{"compound": "gaseous Zn(SMe)⁺", "system": "cation of: (methanethiolato)zinc", "method": "ωB97M-V//ωB97X-D3(BJ)", "ground-state spin multiplicity": 1}
{"compound": "gaseous LuF2⁻", "system": "anion of: lutetium difluoride", "method": "ωB97M-V//ωB97X-D3(BJ)", "ground-state spin multiplicity": 1}
{"compound": "gaseous IrMe3⁺", "system": "cation of: trimethyliridium", "method": "ωB97M-V//ωB97X-D3(BJ)", "ground-state spin multiplicity": 2}
{"compound": "gaseous WCl4Br⁺", "system": "cation of: bromotetrachlorotungsten", "method": "ωB97M-V//ωB97X-D3(BJ)", "ground-state spin multiplicity": 1}
{"compound": "gaseous Co(SiH2Cl)(tmeda)Cl", "system": "tmeda: tetramethylethylenediamine", "method": "ωB97M-V//ωB97X-D3(BJ)", "ground-state spin multiplicity": 4}
{"compound": "gaseous NiCl2(OH2)", "method": "ωB97M-V//PBE0-D3(BJ)", "ground-state spin multiplicity": 3}
{"compound": "gaseous Ta(OH)3", "method": "ωB97M-V//PBE0-D3(BJ)", "ground-state spin multiplicity": 1}
{"compound": "gaseous Ti(NMe2)2⁻", "system": "anion of: bis(dimethylamido)titanium", "method": "ωB97M-V//ωB97X-D3(BJ)", "ground-state spin multiplicity": 2}
{"compound": "gaseous IrOCl4⁺", "system": "rearranged, cation of: tetrachlorooxoiridium", "method": "ωB97M-V//ωB97X-D3(BJ)", "ground-state spin multiplicity": 1}
{"compound": "gaseous Hf(OtBu)2", "system": "name: bis(tert-butoxo)hafnium", "method": "ωB97M-V//ωB97X-D3(BJ)", "ground-state spin multiplicity": 1}
{"compound": "gaseous Y(EtCp)", "system": "name: (ethylcyclopentadienyl)yttrium", "method": "ωB97M-V//ωB97X-D3(BJ)", "remark": "a ground state's spin is unsure", "ground-state spin multiplicity": 1}
{"compound": "gaseous Rh(hfac)(CO)", "system": "hfac: hexafluoroacetylacetonate", "method": "ωB97M-V//ωB97X-D3(BJ)", "ground-state spin multiplicity": 1}